Calculated properties

Q: What does r²SCAN+rVV10 give for a surface O atom (bonded to 2 La, and to Hf of the adsorbate; 0.9 Å above the adsorbate-free surface's top heavy atom) beside the adsorbed product of the step HfCl4 → HfCl3* + Cl* on bare hexagonal La2O3(0001) (coverage 0.83 per nm²) (remark: the product may have lower forms)?
A: The O-La bond length (min) is 2.54 Å, the length of the longest oxygen–lanthanum bond is 2.69 Å and the oxygen–hafnium bond distance to the adsorbate is 1.91 Å.